Calculated properties

## GaAlP$_{2}$ (space group P$\bar{4}$m2), external pressure of 1.5 GPa
GFN1-xTB (tight binding) results
softest optical mode frequency at q = 0 (negative if unstable): 103.0 1/cm

## IrCuAl (space group F$\bar{4}$3m)
DFT (PBE) results
softest optical mode frequency at q = 0 (negative if unstable): 167.3 1/cm

## cubic TiS$_{2}$, (001) plane strained biaxially by +2.25%
GFN1-xTB (tight binding) results
softest optical mode frequency at q = 0 (negative if unstable): -47.87 1/cm

## InScO$_{3}$ (space group P6$_{3}$/mmc), cell parameters taken from InAlO$_{3}$
DFT (PBE) results
softest optical mode frequency at q = 0 (negative if unstable): 66.25 1/cm
mean clamped-ion dielectric constant: 4.411
directionally averaged long-wavelength refractive index: 2.100
birefringence Δn (n$_{e}$ − n$_{o}$): -0.015

## ZnSiO$_{3}$ (space group R32)
rigid-ion Morse (force field) results
softest optical mode frequency at q = 0 (negative if unstable): 146.2 1/cm

## ZrS2, sheet, +2% biaxial strain in its plane
SevenNet-0+D3(BJ) (machine-learned potential) results
softest optical mode frequency at q = 0 (negative if unstable): 155.2 1/cm

## Li6O2ClBr (space group P4/mmm), +2.4% uniaxial strain along [001]
DFT (PBE) results
softest optical mode frequency at q = 0 (negative if unstable): 105.1 1/cm
mean clamped-ion dielectric constant: 3.372
directionally averaged long-wavelength refractive index: 1.836
birefringence Δn (n$_{e}$ − n$_{o}$): 0.003

## chalcopyrite ZnSnP$_{2}$ (space group I$\bar{4}$2d)
DFT (PBEsol) results
softest optical mode frequency at q = 0 (negative if unstable): 78.80 1/cm

## WMo (space group Cmmm), (001) plane strained biaxially by -3.6%
DFT (PBE) results
softest optical mode frequency at q = 0 (negative if unstable): 139.3 1/cm

## InGa$_{5}$P$_{6}$ (space group Cm)
r²SCAN+D3(BJ)-ATM results
softest optical mode frequency at q = 0 (negative if unstable): 60.29 1/cm

## 2H-WSe$_{2}$, strained +1.5% in shear between [1$\bar{1}$00] and [0001]
PBE+D3(BJ) results
softest optical mode frequency at q = 0 (negative if unstable): 25.53 1/cm
mean clamped-ion dielectric constant: 13.09
directionally averaged long-wavelength refractive index: 3.618
experiment: unstrained WSe2 (P63/mmc): refractive index 4.5 (at 589 nm, only one index listed)

## wurtzite GaAs (space group P6$_{3}$mc)
GFN1-xTB (tight binding) results
softest optical mode frequency at q = 0 (negative if unstable): 47.00 1/cm

## ZnSnO$_{2}$ (space group Pm)
DFT (PBEsol) results
softest optical mode frequency at q = 0 (negative if unstable): 106.4 1/cm

## MgInGaO$_{4}$ (space group R3m), cell parameters taken from CdInGaO$_{4}$
SevenNet-l3i5+D3(BJ) (machine-learned potential) results
softest optical mode frequency at q = 0 (negative if unstable): 90.42 1/cm

## ZrTiO$_{4}$ (space group P2$_{1}$2$_{1}$2), -1.5% equibiaxial strain in (010), other strain components zero
DFT (PBE) results
softest optical mode frequency at q = 0 (negative if unstable): 117.5 1/cm
mean clamped-ion dielectric constant: 6.221
directionally averaged long-wavelength refractive index: 2.494
experiment: ZrTiO4 (Pbcn): refractive index 2.2 (film, at 500 nm)

## B2 CoGa, uniaxially strained by -2.4% along [110]
DFT (PBE) results
softest optical mode frequency at q = 0 (negative if unstable): 219.7 1/cm